Calculated properties

Compound; Symmetry; Theory; Average volume per atom [A^3/atom]
monoclinic barium vanadium chloride BaVCl3; P21/m; r²SCAN+U+rVV10; 25.2
rhombohedral KZn4SbP2; R-3m; DFT-PBE; 22.7